Computed values

| Crystal | Symmetry | System | Method | Remark | Result |
|---|---|---|---|---|---|
| a-TiO<sub>2</sub> | - | one Ne atom, at one supercell's bottleneck, ringed by 5 Ti and 5 O atoms and centred 1.34 Å from the nearest atom of the empty host, with a closest Ne–O contact of 2.27 Å | rev-vdW-DF2 on r²SCAN+rVV10 geometries | not checked against measurements; a learned potential made the glass; bonds of the glass change; the top is approximate, as no saddle converged | barrier to permeation (highest point of the easiest path through the glass, relative to the free gas) 2.13 eV; barrier to diffusion (highest point of the easiest path through the glass, relative to the lowest site) 1.79 eV |
| amorphous In-Ga-Zn oxide (In:Ga:Zn = 4:2:3) | - | O atom (bonded to 2 In and 2 Zn at 2.09 to 2.14 Å), defect-free, quenched sample 2 | HSE06 on r²SCAN geometries | such values missed their lab check; a learned potential made the glass | quadrupole coupling C_Q of ¹⁷O 2.60 MHz |
| gas-phase dissociation GeMe2(SiH3) → GeMe2 + SiH3 | - | - | CCSD(T)//ωB97X-D3(BJ) | not checked against measurements; a structure keeps a stray imaginary mode | bond dissociation energy at 0 K 1.91 eV |
| the reaction MoF* → Mo* + F* on Mo(321) | - | - | harmonic transition-state theory on r²SCAN+rVV10//rev-vdW-DF2 | the same calculation in rev-vdW-DF2 missed its lab check on barriers | log10 of the forward rate constant in s⁻¹ (200 °C) 9.4; log10 of the forward rate constant in s⁻¹ (300 °C) 9.9; log10 of the forward rate constant in s⁻¹ (400 °C) 10.3; log10 of the backward rate constant in s⁻¹ (300 °C, per site at unit coverages) 7.7 |
| a-Ta<sub>2</sub>O<sub>5</sub> with a surface OH coverage of 4.7 per nm² | - | MoF6 adsorbed, 10 Pa gas pressure, 1.27 nm² cell | transition-state theory on ωB97M-V//r²SCAN+rVV10 | not checked against measurements; includes a surface proton's move; one patch of a glass that a learned potential made; the slab has a lower form | log10 of the equilibrium fractional coverage by the intact molecule, ignoring reactions (250 °C) -0.3 |
| amorphous HfO2 with 6.7 F per nm² | - | ligand transfer F* + HI → I* + HF, which hands I to a top Hf atom (originally bonded to 5 F and 1 O), 1.19 nm² cell | r²SCAN+rVV10 | not checked against measurements; one patch of a glass that a learned potential made; the surface is metastable, as it has a lower form | adsorption energy before reaction (negative if bound) -0.61 eV; reaction energy (from the separated reactants to the separated products) 0.29 eV |
| α-Ge | - | N on a lattice site, spin-polarized, total moment 0 μB at charge state +1 and 1 μB at charge state 0 | DD-r²SCAN | such barriers missed their lab check, and real ones can be far lower | Marcus capture barrier (electron capture at charge +1) 1.81 eV; classical capture barrier from the configuration-coordinate curves (hole capture at charge 0) 0.26 eV; Marcus capture barrier (hole capture at charge 0) 0.29 eV |
| InGaZnO<sub>4</sub> | P2/m, #10 | substitutional Co on the Ga site, Ga and Zn ordered in rows, charge +1, spin 3/2, about Cs symmetry, nucleus: Ga with 5 O at 1.86 to 2.14 Å, 3.32 Å from the atom with the most spin, mean of 2 alike | HSE06 | the ground state is unsure | net spin on the atom (in its Voronoi cell) 0.005 electrons; net s spin on the atom (in its PAW sphere) 0.001 electrons; net p spin on the atom (in its PAW sphere) 0.003 electrons; net d spin on the atom (in its PAW sphere) 0.003 electrons |